Calculated properties

According to DFT (r2SCAN), Pd7InPo2 (space group I4/mmm, tetragonal) has a net magnetization of 0.0 μB/atom. According to DFT (r2SCAN), CsLi2F3 (space group Cmc21, orthorhombic) has a net magnetization of 0.0 μB/atom. According to DFT (r2SCAN), NiCu3Zn (space group Cmmm) has a net magnetization of 0.0 μB/atom. At the HSE06+D3 level, Zn2ScO2N (space group Cmcm) shows a net magnetization of 0.0 μB/atom. According to DFT (r2SCAN), KLiBeS2 (space group I-4m2, tetragonal) has a net magnetization of 0.0 μB/atom. At the r2SCAN+rVV10 level, cesium antimony bromide (space group P-3m1, trigonal) shows a net magnetization of 0.0 μB/atom. At the DFT (r2SCAN) level, PdGe2Te2Se2 (space group R-3m) shows a net magnetization of 0.0 μB/atom. At the rev-vdW-DF2 level, Sr2HgBr6 (space group R-3, rhombohedral) shows a net magnetization of 0.0 μB/atom. According to r2SCAN+rVV10, Y2MgSe4 spinel has a net magnetization of 0.0 μB/atom. According to DFT (PBE), YPt (space group Pm-3m, cubic) has a net magnetization of 0.0 μB/atom. At the DFT (PBEsol) level, Sm2CuAuPb2 (space group P3m1, trigonal) (remark: 4f moments left out) shows a net magnetization of 0.0 μB/atom. According to r2SCAN+rVV10, HfSnBr6 (space group R-3) has a net magnetization of 0.0 μB/atom.